Relaxed structures from a DFT study of As on Ga's site near the interface of Al2O3 on In0.5Ga0.5As(110)

They can include metastable forms and reference structures, such as a clean host or a free molecule. Learned potentials proposed many of the starting structures, and made any amorphous part.

A periodic cell (Al120As109Ga59H8In48O180, charge +2), relaxed in HSE06:
524
Lattice="11.849 12.4576 0 -11.849 12.4576 0 0.4713 -0.3127 30.4117" pbc="T T T"
As 1.664 4.128 0.146
As 1.641 8.221 0.189
As -4.481 8.254 0.176
As 7.357 8.279 0.171
As 1.627 16.595 0.193
As 1.605 20.665 0.226
As -10.19 12.439 0.314
As 1.659 12.419 0.316
As -4.016 16.574 0.417
As 7.824 16.589 0.421
Ga 3.101 6.184 0.471
Ga 3.094 18.64 0.514
Ga -2.936 6.446 0.644
Ga -2.744 14.324 0.617
Ga 9.099 14.363 0.621
Ga -3.005 18.894 0.612
Ga -2.885 10.009 0.71
Ga 8.954 10.04 0.71
Ga -9.113 10.291 0.828
Ga 2.765 10.275 0.815
As -4.08 12.264 0.83
As 7.774 12.279 0.836
Ga 2.767 14.543 0.876
Ga -9.053 14.564 0.855
H -3.259 12.276 2.107
H 8.597 12.306 2.111
In 0.244 4.131 2.353
In 0.291 8.207 2.435
In 6.043 8.183 2.426
In 0.274 16.527 2.428
In -5.736 16.644 2.438
As -1.394 6.193 2.548
In -5.755 8.208 2.469
In 0.21 12.327 2.498
In -11.642 12.377 2.495
In 6.15 16.617 2.494
In 0.316 20.724 2.495
As -1.338 2.03 2.614
As 4.431 6.159 2.585
As -1.378 10.234 2.631
As -7.414 10.251 2.6
As 4.443 10.255 2.622
As -1.332 14.461 2.613
As -7.349 14.573 2.631
As 4.49 14.571 2.617
As 4.472 18.62 2.583
As -1.398 18.651 2.566
As -1.377 22.713 2.627
In -5.981 12.39 2.684
In 5.871 12.395 2.687
As 1.7 4.112 4.579
Ga -2.785 6.18 4.629
As -4.194 8.242 4.587
As 1.745 8.214 4.621
As 7.636 8.236 4.601
As -10.095 12.402 4.625
As 1.753 12.386 4.629
Ga -2.762 14.432 4.645
Ga 9.037 14.468 4.64
As -4.185 16.563 4.62
As 1.753 16.565 4.603
As 7.685 16.553 4.615
As -2.804 18.638 4.631
As 1.795 20.675 4.637
Ga 3.117 6.146 4.665
Ga -8.734 10.323 4.691
Ga -2.821 10.31 4.653
Ga 3.089 10.287 4.696
Ga 9.079 10.346 4.661
As -4.236 12.412 4.666
As 7.615 12.381 4.669
Ga -8.762 14.519 4.693
Ga 3.114 14.48 4.694
Ga 3.187 18.605 4.669
As -1.464 2.014 6.716
In 0.127 4.096 6.679
As -1.463 6.168 6.718
As 4.446 6.158 6.739
In -5.758 8.235 6.696
In 0.126 8.238 6.68
As -7.352 10.317 6.723
As -1.46 10.327 6.708
As 4.497 10.32 6.716
In -11.688 12.43 6.703
In 0.159 12.38 6.705
As -7.376 14.482 6.746
As -1.456 14.453 6.732
In 0.164 16.491 6.662
In 6.099 16.546 6.713
As -1.448 18.627 6.708
As 4.499 18.615 6.739
In 0.163 20.757 6.659
As -1.448 22.805 6.725
In 6.041 8.208 6.765
In -5.776 12.406 6.788
In 6.074 12.41 6.789
As 4.476 14.484 6.757
In -5.801 16.572 6.779
As 1.697 4.092 8.783
Ga -2.816 6.166 8.81
Ga 3.057 6.167 8.799
As -4.179 8.243 8.781
As 1.707 8.251 8.764
As 7.664 8.262 8.798
Ga -8.757 10.321 8.762
Ga -2.818 10.321 8.785
Ga 3.098 10.308 8.774
Ga 9.03 10.349 8.8
As -10.117 12.405 8.787
As -4.19 12.399 8.849
As 1.731 12.393 8.787
Ga -8.763 14.495 8.832
Ga -2.814 14.455 8.829
Ga 3.081 14.481 8.821
Ga 9.038 14.482 8.813
As -4.191 16.528 8.822
As 7.665 16.547 8.806
As 1.697 16.563 8.785
Ga -2.889 18.624 8.845
Ga 3.091 18.624 8.772
As 1.707 20.695 8.765
As 7.661 12.414 8.85
As 4.464 6.165 10.819
As -7.366 10.316 10.792
As -1.475 10.33 10.845
As 4.489 10.329 10.8
As 4.467 18.622 10.813
As -1.469 22.796 10.85
In 0.143 -0.042 10.881
As -1.466 2.024 10.891
In 0.136 4.088 10.901
As -1.455 6.169 10.887
In -5.787 8.232 10.854
In 6.046 8.237 10.88
In 0.131 8.256 10.868
In -5.811 12.416 10.922
In 0.142 12.394 10.881
In 6.039 12.431 10.922
As -7.408 14.478 10.909
As -1.462 14.473 10.896
As 4.437 14.491 10.901
In -5.808 16.542 10.91
In 0.137 16.536 10.903
In 6.058 16.546 10.884
As -1.449 18.626 10.865
In 0.132 20.723 10.867
Ga 3.112 6.172 12.882
As 1.76 8.259 12.907
Ga -8.686 10.323 12.868
Ga -2.933 10.347 12.855
Ga 3.162 10.321 12.874
Ga 8.915 10.358 12.858
As -10.093 12.371 12.942
As 1.756 12.37 12.941
Ga -2.856 18.624 12.948
Ga 3.115 18.63 12.873
As 1.759 20.715 12.904
As 1.766 4.093 12.956
Ga -2.849 6.168 12.956
As -4.237 8.226 12.955
As 7.618 8.231 12.959
As -4.264 12.438 13.018
As 7.585 12.448 13.018
Ga -8.737 14.459 13.028
Ga -2.867 14.476 12.968
Ga 3.113 14.458 13.021
Ga 8.985 14.488 12.962
As -4.237 16.561 12.996
As 1.765 16.551 12.955
As 7.609 16.566 12.991
In 0.093 8.322 14.935
As -1.579 10.291 14.86
As -7.266 10.392 14.877
As 4.588 10.395 14.878
In 0.002 12.343 14.887
In 11.851 12.348 14.888
In 0.09 20.78 14.93
As -1.579 22.752 14.861
As -1.39 2.053 14.957
In 0.19 4.106 15.04
As -1.417 6.174 14.991
As 4.385 6.167 14.984
In -5.844 8.216 15.047
As -1.391 14.506 14.962
In 0.188 16.561 15.039
As -1.418 18.63 14.979
As 4.381 18.625 14.98
In 6.005 8.217 15.052
In -5.847 16.548 15.104
In 6.001 16.548 15.095
As -7.39 14.462 15.153
As 4.457 14.464 15.151
In -5.619 12.454 15.316
In 6.232 12.459 15.317
Ga 2.607 6.45 16.698
Ga -8.836 10.293 16.733
Ga 3.019 10.297 16.734
Ga 2.606 18.908 16.695
Ga -2.923 10.273 16.933
Ga 8.928 10.278 16.936
As -10.22 12.367 16.915
As 1.629 12.367 16.914
Ga -2.839 6.048 17.007
Ga -9.045 14.493 17.024
Ga 2.803 14.493 17.023
As -3.948 16.321 16.956
As 7.896 16.326 16.953
Ga -2.842 18.504 17.001
As 1.371 8.482 17.137
As 1.364 20.936 17.133
As -4.28 8.087 17.172
As 7.573 8.089 17.172
As 1.484 4.254 17.323
Ga -2.298 14.261 17.268
Ga 9.543 14.277 17.257
As 1.482 16.712 17.321
As -4.038 12.452 17.439
As 7.814 12.458 17.441
H -7.888 10.385 18.001
H 3.971 10.397 17.999
H 7.106 16.448 18.236
H -4.741 16.456 18.236
O 3.578 6.636 18.335
O -1.525 9.978 18.296
O 3.577 19.094 18.333
O -1.525 22.437 18.298
O -1.082 2.797 18.439
O -1.08 15.255 18.44
O -1.897 5.536 18.844
O -1.896 17.994 18.843
O -8.459 13.91 18.897
O 3.389 13.911 18.896
O -1.387 12.92 19.046
Al -0.549 4.407 19.065
O 10.458 12.918 19.055
O -6.874 16.518 19.143
O 4.975 16.519 19.142
Al -0.548 16.866 19.065
Al -0.872 11.33 19.216
Al 10.977 11.33 19.22
Al -9.757 12.593 19.286
Al 2.094 12.593 19.285
Al 3.79 5.283 19.411
Al 3.789 17.742 19.409
Al 3.855 7.847 19.579
Al -4.818 8.442 19.621
Al 7.031 8.442 19.623
O -6.692 9.025 19.587
O 5.158 9.023 19.586
Al 3.854 20.306 19.577
Al -2.12 9.097 19.732
O -3.809 9.868 19.694
O 8.04 9.869 19.696
O 0.789 11.172 19.727
Al -2.12 21.555 19.734
O 0.79 23.629 19.728
O -3.098 7.654 19.868
Al -0.697 14.262 19.95
O -3.099 20.112 19.869
Al -0.699 1.803 19.95
Al -7.836 15.138 19.993
Al 4.013 15.139 19.992
O -5.59 11.563 20.075
O 6.259 11.563 20.074
O 2.773 4.082 20.234
Al -2.86 6.022 20.249
O 3.193 11.275 20.249
O 2.772 16.541 20.232
Al -2.86 18.48 20.248
O 1.094 1.356 20.266
O 2.289 8.366 20.346
Al -7.001 10.61 20.34
Al 4.849 10.61 20.337
O -8.655 11.275 20.251
O 1.095 13.813 20.266
O 2.288 20.825 20.346
O 0.715 5.71 20.424
O -5.922 14.753 20.421
O 5.926 14.753 20.42
Al -5.62 16.47 20.404
Al 6.229 16.47 20.404
O 0.715 18.168 20.425
O -4.511 5.378 20.536
O 4.518 6.5 20.524
Al 1.88 10.105 20.535
O -4.51 17.835 20.537
O 4.517 18.959 20.522
Al 1.88 22.563 20.538
O -0.921 3.598 20.718
O -0.579 8.53 20.679
O -0.92 16.056 20.718
O -0.579 20.986 20.681
O -1.787 10.729 20.771
O 10.062 10.726 20.775
Al -3.762 11.193 20.772
Al 8.088 11.192 20.776
Al -5.541 13.129 20.765
Al 6.308 13.129 20.765
Al 0.783 7.395 20.904
Al 0.783 19.853 20.906
O -3.812 12.976 21.116
O 8.035 12.975 21.118
O -5.159 7.943 21.394
O 6.69 7.943 21.395
Al 1.653 4.617 21.491
Al 1.655 17.076 21.491
Al 5.929 6.319 21.607
Al 5.929 18.776 21.606
O -1.188 13.651 21.689
O 10.661 13.652 21.692
O -8.312 14.595 21.674
O 3.537 14.597 21.673
Al 1.844 1.784 21.79
Al 1.845 14.244 21.789
O -2.027 5.925 21.864
O -6.414 16.958 21.921
O 5.435 16.959 21.92
O -2.027 18.384 21.865
Al -0.679 9.941 21.98
Al -0.679 22.396 21.983
O -6.879 10.185 22.113
O 4.969 10.184 22.11
O -6.612 12.869 22.086
O 5.234 12.868 22.084
Al -1.639 4.192 22.23
O 1.178 9.959 22.151
Al -2.844 13.861 22.232
Al 9.005 13.86 22.234
Al -1.638 16.652 22.229
O 1.178 22.414 22.153
O -4.104 10.481 22.404
O 7.745 10.48 22.407
O 1.131 3.2 22.517
Al -5.404 9.25 22.549
O 1.13 15.659 22.516
Al 6.444 9.25 22.551
O -3.107 15.595 22.607
O 8.74 15.594 22.608
O 2.612 5.436 22.722
O 0.564 7.084 22.716
O 2.613 17.894 22.723
O 0.563 19.541 22.719
Al -1.226 7.149 22.994
O -10.443 12.96 22.96
O 1.406 12.964 22.961
Al -7.039 14.43 22.991
Al 4.81 14.428 22.992
Al -1.226 19.606 22.998
Al -0.389 12.876 23.054
Al 11.46 12.874 23.056
O 5.185 6.589 23.174
O -1.432 8.877 23.194
Al -7.096 11.606 23.244
Al 4.751 11.604 23.241
O 5.184 19.047 23.173
O -1.433 21.333 23.196
Al 4.308 5.027 23.334
O -0.818 11.239 23.299
O 11.032 11.237 23.302
Al 4.31 17.484 23.335
O -0.723 4.379 23.712
Al 1.951 9.662 23.714
O -2.919 12.892 23.714
O 8.93 12.89 23.715
O -0.723 16.842 23.712
Al 1.95 22.12 23.716
O 2.879 8.181 23.834
O 2.88 20.64 23.835
Al 1.953 6.619 23.913
O -5.407 14.429 23.889
O 6.44 14.425 23.89
Al 1.955 19.077 23.914
Al -3.904 11.384 23.953
Al 7.943 11.384 23.959
O -7.582 15.872 24.043
O 4.266 15.871 24.043
O -8.661 10.902 24.13
O 3.191 10.899 24.128
Al -4.253 15.758 24.106
Al 7.592 15.754 24.109
O -5.723 8.728 24.181
O 6.124 8.727 24.182
O -5.602 11.69 24.203
O 6.243 11.686 24.2
O -7.765 13.195 24.164
O 4.081 13.195 24.162
Al 0.46 2.989 24.288
Al 0.457 15.45 24.286
O -0.675 1.554 24.366
Al 4.515 7.645 24.401
O -0.676 14.014 24.363
Al 4.516 20.104 24.399
Al -9.508 13.018 24.48
Al 2.339 13.024 24.481
O -1.734 6.7 24.613
Al -1.138 10.041 24.603
O -1.735 19.16 24.619
Al -1.14 22.496 24.605
O -4.918 17.207 24.659
O 6.923 17.202 24.661
O 3.588 6.025 24.909
O 0.689 9.69 24.916
O 3.587 18.485 24.91
O 0.687 22.144 24.918
O 2.053 2.232 24.961
O -2.987 10.282 24.962
O 8.861 10.279 24.966
O 2.05 14.695 24.966
Al -0.623 5.331 25.249
Al -2.346 13.738 25.22
Al 9.505 13.737 25.22
Al -5.842 13.147 25.257
Al 6.001 13.139 25.261
O -3.033 15.372 25.349
O 8.814 15.369 25.349
Al -0.625 17.792 25.251
O 0.897 6.392 25.387
O 0.898 18.849 25.39
Al -8.163 15.238 25.571
Al 3.689 15.241 25.572
O 0.232 3.837 25.846
O 0.224 16.295 25.846
Al -5.303 8.497 25.895
Al 6.542 8.498 25.897
Al -8.541 11.019 25.966
Al 3.31 11.02 25.962
O -9.802 12.257 26.037
O 2.051 12.26 26.036
O -4.139 12.934 25.958
O 7.706 12.924 25.956
O -4.333 7.002 26.069
Al -2.584 7.021 26.141
O -7.035 8.165 26.12
O 4.812 8.165 26.123
O -4.332 19.461 26.075
Al -2.584 19.482 26.15
O -6.941 11.441 26.32
O 4.91 11.449 26.318
O -6.84 14.254 26.34
O 5.005 14.253 26.34
Al -5.007 17.76 26.286
Al 6.841 17.759 26.288
O -1.081 10.313 26.384
O -1.083 22.759 26.388
Al 3.777 5.608 26.635
Al 3.778 18.069 26.638
O 2.989 3.983 26.731
O -1.658 5.641 26.748
O 2.99 16.444 26.732
O 2.513 9.707 26.823
Al 0.651 9.941 26.766
Al -2.877 10.09 26.781
Al 8.971 10.087 26.786
O -1.651 18.107 26.76
O 2.511 22.16 26.823
Al 0.65 22.395 26.77
O -4.722 9.805 26.922
O 7.127 9.804 26.924
O -1.765 13.869 26.872
O 10.078 13.859 26.872
O 5.365 5.425 27.078
Al 1.177 6.808 27.13
Al -2.875 15.492 27.149
Al 8.969 15.494 27.15
O 5.365 17.891 27.081
Al 1.179 19.264 27.132
Al 1.317 3.664 27.229
Al 1.317 16.121 27.219
O -2.405 8.36 27.27
O -2.408 20.813 27.289
O 2.893 6.957 27.433
O 2.892 19.417 27.437
Al 3.73 8.561 27.508
O -4.13 16.748 27.483
O 7.716 16.747 27.484
Al 3.734 21.018 27.501
O 0.301 8.268 27.578
O 0.299 20.719 27.59
Al -6.107 10.714 27.689
Al 5.743 10.718 27.688
Al -3.946 12.786 27.716
Al 7.905 12.786 27.715
O 0.937 1.976 27.811
Al -10.096 12.781 27.799
Al 1.757 12.784 27.796
O 0.942 14.439 27.815
O 0.739 5.259 27.94
O 0.744 17.714 27.944
O -2.786 11.462 27.973
O 0.5 11.467 27.955
O 9.062 11.457 27.977
O 0.5 23.915 27.958
Al -6.898 13.649 28.077
Al 4.952 13.654 28.08
Al -0.769 1.851 28.224
Al -0.765 14.312 28.226
O -1.457 3.497 28.303
Al -0.997 5.198 28.328
O -5.577 12.317 28.296
O 6.273 12.318 28.297
O -8.472 13.015 28.258
O 3.377 13.02 28.263
O -3.81 14.431 28.276
O 8.036 14.431 28.273
O -1.458 15.956 28.313
Al -0.99 17.653 28.335
O -7.121 9.559 28.488
O 4.732 9.562 28.487
Al -1.19 8.241 28.598
Al -1.188 20.697 28.612
Al -1.131 11.471 28.754
Al 10.717 11.475 28.757
Al -4.909 15.755 28.837
Al 6.943 15.757 28.849
O -6.419 14.999 29.037
O 5.426 15.006 29.034
O -1.34 6.592 29.335
O -1.346 19.039 29.362
O -1.269 9.803 29.469
O -1.152 13.164 29.491
O 10.696 13.161 29.488
O -1.272 22.261 29.481
H 4.68 5.881 29.766
H 4.617 18.336 29.758
